[B2GP-PLYP-D3(BJ)//ωB97X-D3(BJ)] gas-phase ion-pair formation e⁻ + GaMe2(dmae) → GaMe(dmae)⁺ + CH3⁻ + e⁻, dmae: 2-dimethylaminoethoxo (remark: not checked against measurements): 0 K thermochemical threshold energy = 8.35 eV
[HSE06] LuNi2B2C [I4/mmm], r2SCAN structure: areal ballistic conductance for transport normal to the (001) plane = 0.694 ×10¹⁵ S/m², areal ballistic conductance for transport normal to the (100) plane = 0.755 ×10¹⁵ S/m², areal ballistic conductance for transport normal to the (110) plane = 0.821 ×10¹⁵ S/m², areal ballistic conductance for transport normal to the (101) plane = 0.760 ×10¹⁵ S/m², areal ballistic conductance for transport normal to the (111) plane = 0.810 ×10¹⁵ S/m²
[r2SCAN+rVV10] Cu_3 on H-terminated Ge(100)-(2×1), one H per dimer atom, most favorable adsorption geometry found, cluster unreacted with the surface (remark: this method missed its lab check; an atom lies within the surface; includes the cost of raising sunken adatoms to the surface; rests on an intact structure that is metastable against reacting with the surface; the flat form isn't level): cluster binding energy per atom vs. separated adatoms on the surface (positive = bound) = 0.60 eV, adatom detachment energy (one atom, final state an isolated adatom) = 0.91 eV
[transition-state theory on rev-vdW-DF2//r2SCAN+rVV10] clean Ru(0001), reaction Hf(OtBu)4 → Hf(OtBu)3* + OtBu* (Hf(OtBu)4 = tetrakis(tert-butoxo)hafnium) at a full inhibitor layer of trimethoxy(propyl)silane (bound by Si(nPr)(OMe)3 → SiC6H15O3* + ½ H2; 1.9 per nm²), less one molecule per cell,, surface cell area 1.57 nm², p = 10 Pa (remark: not checked against measurements; the product can fall back, so it assumes a further step that takes 1 s; with estimated vibrations): log₁₀ of the net reaction rate per surface site (s⁻¹) at 150 °C, side reactions ignored = -22.8, log₁₀ of the net reaction rate per surface site (s⁻¹) at 250 °C, side reactions ignored = -21.8, log₁₀ of the net reaction rate per surface site (s⁻¹) at 350 °C, side reactions ignored = -21.1
[LDA] aluminum-doped HfO₂ in the polar Pca2_1 phase, Al on 18.8% of cation sites with compensating V_O on 4.69% of O sites, fully relaxed (zero stress), one Hf₂₆Al₆O₆₁ SQS realization, single ferroelectric domain, Voigt axes 1 ∥ long lattice vector and 3 ∥ P counted from fluorite (remark: not checked against measurements; the polar phase is strongly distorted): substrate-clamped piezoelectric response d33,f along c = -8.33 pm/V
[transition-state theory on r2SCAN+rVV10] bare C54-TiSi2(001), reaction HfCp2Cl2 → Hf(C5H5)2Cl* + Cl* (HfCp2Cl2 = dichlorobis(cyclopentadienyl)hafnium), 1.57 nm² cell, gas at 10 Pa (remark: this method missed its lab check on sticking probabilities; the adsorbed molecule has a nearly broken bond; the slab has a lower form; with estimated vibrations): log10(A / s⁻¹) for the reaction from the adsorbed state at 250 °C = 12.5, lg(k/s⁻¹) for the reaction starting from the adsorbed state, 250 °C = 7.0
[PBE0-D3(BJ)] the gas-phase reaction SnH3(OtBu) → SnH2 + tBuOH (remark: not checked against measurements): Δ‡H at 298 K (one step) = 183.7 kJ mol⁻¹, one-step activation entropy at 298 K and 1 bar = -1 J/(mol K)
[ωB97M-V/SMD//B3LYP-D4 with 12 explicit outer waters plus a DLPNO-CCSD(T) correction found without them] displacement of one H₂O from [Al(C₂H₃O₂)(H₂O)₅]²⁺(aq) by C₂H₃O₂⁻(aq) to form [Al(C₂H₃O₂)₂(H₂O)₄]⁺(aq), ligand, in any protonation state: acetate (remark: the same calculation in ωB97M-V/SMD missed its lab check; the method's mean absolute error on like measurements is 2.3 log units): lg K for complex formation at 25 °C = 1.6
[harmonic transition-state theory on RPBE//rev-vdW-DF2] CH₂CHCCH* dissociation to CH₂CHCC* + H* on the IrAl(110) surface exposing both Al and Ir: log10 of the forward rate constant in s⁻¹ at 200 °C = 1.1, log10 of the forward rate constant in s⁻¹ at 300 °C = 3.5, log10 of the forward rate constant in s⁻¹ at 400 °C = 5.2, 300 °C reverse rate constant per site at unit coverages, log10(k/s⁻¹) = 7.0, log10 γ at 300 °C, γ = reaction probability per gas-surface collision = -0.8
[r2SCAN] wurtzite Al0.67Sc0.33N with Ga on 16.7% of the cation sites, stress-free, one quasi-random Al24Sc16Ga8N48 cell: vL along c at constant D = 8.29 km s⁻¹
[HSE06] alpha-GeTe [R3m], Mn_Ge defect (remark: this method missed its lab check): only stable charge state q = 0.00 e
[PBEsol ΔSCF on r2SCAN+rVV10 geometries] surface-fluorinated α-Al₂O₃(0001) bearing 15.3 bridge-bonded F per nm², surface Al atom (bonded to 3 O and 2 F; 1.2 Å below the adsorbate-free surface's top heavy atom) beside reacted SiH2 (turned into FH2Si (with F from the slab, on Al)), surface coverage 0.73 nm⁻² (remark: its lab check passed, but had no case like this; other products may be lower): Al 2p3/2 core-level shift with respect to the substrate line = 0.30 eV
[PBE0-D3(BJ) on r2SCAN+rVV10 geometries] methylated silica glass (SiCOH) with three Si atoms for every two methyl groups (simulation cell Si₂₇C₁₈O₄₅H₅₄), reaction Si-O + HF → Si-F + H-O of one molecule with one Si-O bond, attack at the Si of one SiO3C1 unit, 1.64 Å bond picked for low saddle-point energy, leaving O shared by 2 Si with a bridging angle of 127° (remark: the same calculation in r2SCAN+rVV10 missed its lab check on reaction energies; the glass is a bond-switching model): net reaction energy E_rxn (reference: molecule in vacuum and empty glass matrix, negative values favorable) = -0.50 eV
[HSE06 ΔSCF on r2SCAN+rVV10 geometries] α-cristobalite SiO2(101) with 4.9 single silanols per nm², C atom (in C3H9HfO3; bonded to 3 H and O; one of 3 alike) of the adsorbed product of the step O-H* + Hf(OMe)4 → O-Hf(OMe)3* + MeOH, coverage 0.61 per nm² (remark: not checked against measurements; the product may have lower forms): shift in carbon 1s binding energy from that of C bonded to 3 H and O in vapor-phase hafnium tetramethoxide = 0.03 eV
[scalar-relativistic r2SCAN] an isolated pair of neutral Pd and I atoms, lowest electronic state found, classical scattering by the repulsive part of the potential, Pd striking I at rest, by laboratory energy (remark: not checked against measurements): stopping cross section due to elastic nuclear collisions at 184 eV = 487 eV Å², stopping cross section due to elastic nuclear collisions at 552 eV = 967 eV Å², stopping cross section due to elastic nuclear collisions at 1839 eV = 1830 eV Å², stopping cross section due to elastic nuclear collisions at 5516 eV = 2980 eV Å²
[scalar-relativistic r2SCAN] isolated neutral Pd–Tl diatomic system, lowest state identified, atoms colliding head-on, vs. initial relative kinetic energy (remark: not checked against measurements): minimum interatomic separation R_min in a collision at 1000 eV = 0.754 Å, minimum interatomic separation R_min in a collision at 3000 eV = 0.554 Å
[r2SCAN with HSE06 band edges] zircon (O₄SiZr), Au_Si defect (remark: spin-orbit coupling matters here, and is left out; less sure for a partly filled d or f shell; the host's gap may be too narrow): (+/0) charge transition level above the VBM = 1.36 eV, (+/0) charge transition level below the CBM = 5.09 eV, (0/−) charge transition level above the VBM = 2.17 eV, (0/−) charge transition level below the CBM = 4.27 eV, (−/2−) charge transition level above the VBM = 3.50 eV, (−/2−) charge transition level below the CBM = 2.95 eV
[r2SCAN with semicore states] a-InGaZnO₄ at a low density of 5.24 g/cm³, 96 O atoms, defect-free, melt-quenched sample 6 (remark: such values missed their lab check; a learned potential made the glass): mean absolute ¹⁷O NQCC (C_Q) over all O nuclei = 3.96 MHz, average absolute ¹⁷O NQCC (C_Q) across the 61 sites bonded to 3 metal cations = 4.72 MHz, average absolute ¹⁷O NQCC (C_Q) across the 35 sites bonded to 4 metal cations = 2.65 MHz
[r2SCAN with HSE06 band edges] MgO [Fm-3m], As on O's site (remark: a charge may not be stable; the host's gap may be too narrow; this method missed its lab check): (2+/+) charge transition level above the VBM = 1.71 eV, (2+/+) charge transition level below the CBM = 4.83 eV
[r2SCAN] zinc blende AlAs, Se_As defect, defect charge of +1: distance between Se and its 4 nearest Al neighbours = 2.55 Å, Se–Al bond-stretching stiffness for each of the 4 Al atoms closest to Se = 2.8 eV/Å²
[PBEsol (partly with r2SCAN force constants) + T-matrix and Boltzmann transport] cubic AlSb, As_Al defect, uncharged defects, concentration 1×10^20 cm^-3 (remark: the same calculation in r2SCAN missed its lab check; from a small supercell, whose images affect the defect strongly): phononic thermal conductivity kph at 200 K = 23.1 W m-1 K-1, phononic thermal conductivity kph at 400 K = 13.6 W m-1 K-1, phononic thermal conductivity kph at 600 K = 9.64 W m-1 K-1
[LAK on r2SCAN geometries] amorphous ternary oxide containing indium and zinc in a mole ratio of 1 to 2, Zn atom (neighbours O at 1.98, 1.99, 2.03, 2.07 and 2.20 Å; nearest metal Zn at 2.78 Å; 4.38 Å from the defect) at interstitial H (charge 0; as H on metal; nearest metals Zn at 1.7 Å, Zn at 1.8 Å, Zn at 2.5 Å, Zn at 3.1 Å and In at 3.3 Å) (remark: a learned potential made the glass; the structure isn't a minimum in HSE06; this form is never the stable one in HSE06): spin-up minus spin-down s-electron count in the atomic PAW sphere = -0.003 electrons, atomic p spin population (PAW sphere) = 0.002 electrons, d contribution to the atomic spin moment inside the PAW sphere = 0.022 electrons
[PBEsol + Landauer transport] Li-rich antiphase boundary on (1 0 1) with displacement vector 1/2[1 -1 0] in L12 Al3Li (remark: the same calculation in r2SCAN missed its lab check on pure metals' clean boundaries): resistance–area product (RA) = 0.413 fΩ m², R̄ = 28.1 %, ballistic Landauer conductance per unit area = 0.6813 ×10¹⁵ S/m²
[PBEsol] 4H-SiC [P63mc], Ge on C's site, 4H polytype, hexagonal (h) C site, charge +1, 1 unpaired electron (remark: rough, as its electronic state depends on the k-points): minimum germanium–silicon separation r_min = 2.19 Å, 2nd to 4th shortest Ge–Si interatomic distance = 2.20 Å
[RPBE] Mo substituting for Si at the coincidence interface of tetragonal MoSi2(110) with Ru(0001), one antisite atom per 1.24 nm², matched at 7:19 surface cells, rotated by 4.2°, Ru strained by 1.6% and 1.3% (remark: not checked against measurements; an idealized interface, with no sites tried inside the Ru): ΔE_seg for the lowest-energy segregation site, bulk MoSi₂ substitutional reference (negative = attractive) = -2.64 eV
[harmonic transition-state theory on RPBE//rev-vdW-DF2] surface reaction Ta(CH₃)₃Cl(ads) + AlH(CH₃)₂Cl(ads) → Ta(CH₃)₄Cl(ads) + AlH(CH₃)Cl(ads) on Al-terminated Al₃Ta(110) (remark: close to its periodic image, so may depend on the cell's size): log10 of the forward rate constant in site⁻¹ s⁻¹ at 200 °C and unit coverages = -14.2, log10 of the forward rate constant in site⁻¹ s⁻¹ at 300 °C and unit coverages = -9.8, log10 of the forward rate constant in site⁻¹ s⁻¹ at 400 °C and unit coverages = -6.7, 300 °C reverse rate constant per site at unit coverages, log10(k/s⁻¹) = 1.3
[r2SCAN+rVV10] NH₂/NH-terminated amorphous Si₃N₄ (4.3 NH₂/nm², 4.3 NH/nm²), reaction [C5H9O2]* + HfCl4 → Cl* + [C5H9O2]HfCl3 at a full inhibitor layer of pivalic acid (bound by tBuCOOH + NH2* → C5H9O2* + NH3; 3.4 per nm²), less one molecule per cell,, supercell area of 1.16 nm² (remark: an unconfirmed saddle; one patch of a glass that a learned potential made; the slab has a lower form): r‡(Hf–O) for the reacting atoms = 2.22 Å, r‡(Cl–Si) for the reacting atoms = 2.78 Å, r‡(Hf–Cl) for the reacting atoms = 2.46 Å, r‡(O–Si) for the reacting atoms = 2.71 Å
[r2SCAN + Boltzmann transport] Si-terminated fluorite CoSi2(111) under a graphene monolayer, terminated with the top layer 0.77 Å above the next ((Co)) layer, surface cell area 147 Å² (remark: this method missed its lab check on pure metals): 1 - p (0 for a specular surface) = 0.318, resistivity size-effect coefficient per surface, Δρ × t, thick-film limit = 6.00 μΩ cm nm
[r2SCAN+rVV10 on rescaled rev-vdW-DF2 geometries] H out-diffusion at the Al/Ni-terminated NiAl(110) surface, 7 H adatoms per cell (10.0 nm⁻²), the most weakly bound one resurfacing from its preferred site at most 2.15 Å deep to its preferred surface site while the rest remain adsorbed (remark: not checked against measurements): overall classical barrier height (ZPE excluded) = 0.50 eV
[HISS] a Ge dangling bond (backed by three Ge) with added H near the interface of HfO2 on Ge(001), 0.6 Å into the Ge from interface 2, the lower (001) face of Ge against HfO2 (remark: one site in one model; shallow levels aren't counted; a lower structure may be missing): thermodynamically stable charge state across the entire band gap of Ge = 0.00 e
[CCSD(T)//ωB97X-D3(BJ)] gas-phase dissociative electron attachment e⁻ + CF2=CH → CF2 + CH⁻, parent molecule: 2,2-difluorovinyl radical (remark: not checked against measurements): 0 K thermochemical threshold energy = 3.59 eV
[r2SCAN+rVV10] AlN(0001) surface terminated by NH₂ on three quarters of the top Al and by NH₃ on the remaining quarter, HfCl4 adsorbed, supercell area of 1.00 nm² (remark: not checked against measurements; the polar slab has an unscreened field): adsorption energy for molecular (undissociated) adsorption, negative if favourable = -1.70 eV